{"compound": "tetragonal La2Rh4AgSb3", "space_group": "#115", "system": "La_Rh^{0} center (site 2 of 3), 30-atom simulation cell", "method": "r²SCAN+SOC", "remark": "doubtful: the average over energy may be far from the value at the Fermi level itself, and can even change the other way", "electronic DOS in a window of about ±0.4 eV centered on the Fermi energy [states/eV per atom]": 0.519}
{"compound": "Ba2CdZnO2S2", "space_group": "P3m1", "system": "(11-20) surface, 6.1 Å film", "method": "r²SCAN+rVV10", "ionisation energy [eV]": 4.7}
{"compound": "triclinic Sr2Ca3Ir2", "space_group": "#2", "method": "LDA", "computed energy band gap [eV]": 0.0}
{"compound": "monoclinic Cs3BAs2", "space_group": "#15", "system": "(110)-oriented surface, d_slab = 20.2 Å", "method": "PBEsol", "surface energy σ [J m⁻²]": 0.2}
{"compound": "rhombohedral Cd4Zn3S6Se", "space_group": "#160", "system": "v_S^{0} center (site 6 of 6), supercell size: 42 atoms, reference: pure elements", "method": "r²SCAN+D4", "remark": "doubtful: it includes the strain energy of another functional's geometry", "defect formation energy [eV]": 3.2}
{"compound": "orthorhombic NbW2", "space_group": "#65", "system": "(010)-oriented surface, d_slab = 13.5 Å", "method": "r²SCAN+SOC", "electronic DOS in a window of about ±0.2 eV centered on the Fermi energy [states/eV per atom]": 0.618}
{"compound": "tetragonal CaTiIr2Ge", "space_group": "#119", "system": "v_Ti^{0} center, 25-atom simulation cell", "method": "r²SCAN+SOC", "electronic DOS in a window of about ±0.4 eV centered on the Fermi energy [states/eV per atom]": 0.558}
{"compound": "tetragonal BaPd2Sb2", "space_group": "#129", "system": "As_Sb center (4-fold site), 1 in every 12 substituted", "method": "PET-OMat-S (machine-learned potential)", "substitution energy [eV]": 0.1}
{"compound": "orthorhombic PdCu5Zn6", "space_group": "#65", "system": "(010)-oriented surface, d_slab = 5.7 Å", "method": "HISS", "remark": "doubtful: it includes the strain energy of another functional's geometry", "surface energy σ [J m⁻²]": 1.3}
{"compound": "hexagonal Mg3Ir2RhGa3", "space_group": "#189", "system": "(10-10)-oriented surface, d_slab = 12.6 Å", "method": "MS1", "remark": "doubtful: it includes the strain energy of another functional's geometry", "surface energy σ [J m⁻²]": 1.7}
{"compound": "ZnWO4", "space_group": "P2/c", "system": "Pd substituting for Zn, 1 in 4", "method": "r²SCAN0", "computed largest eigenvalue gap in the neighborhood of the Fermi level [eV]": 3.841, "computed gap between the highest occupied and lowest unoccupied levels [eV]": 3.841, "net spin magnetisation per cell [μB]": 2, "maximum local spin moment [μB]": 1.476}
{"compound": "NbMoS2Se2", "system": "Te_S center (next to 1 Mo and 2 Nb) in a sheet, 1 in every 12 substituted", "method": "WC", "electronic DOS in a window of about ±0.4 eV centered on the Fermi energy [states/eV per atom]": 0.522}
{"compound": "orthorhombic NiGe", "space_group": "Pnma", "system": "(010) surface, 3.4 Å film", "method": "PBEsol", "electronic DOS in a window of about ±0.4 eV centered on the Fermi energy [states/eV per atom]": 0.697}
{"compound": "Co3Al", "space_group": "P-6m2", "system": "(11-20) surface, 6.4 Å film", "method": "PBEsol", "average nearest-neighbor distance [Å]": 2.365, "geometric slab thickness excluding atomic radii [Å]": 5.693, "minimum interatomic distance [Å]": 2.306}
{"compound": "orthorhombic NaIn2I3", "space_group": "#71", "method": "TM", "computed minimum direct band gap [eV]": 1.957}
{"compound": "tetragonal Sc2HfGe2", "space_group": "#127", "system": "(100)-oriented surface, d_slab = 3.6 Å", "method": "r²SCAN+SOC", "work function φ [eV]": 3.5}